Calculated properties

Zn3SnSi2O9 (space group C2) by r2SCAN => enthalpy of mixing ΔH_mix from the Amm2 end members ZnSiO3 and ZnSnO3 -7.849 meV/atom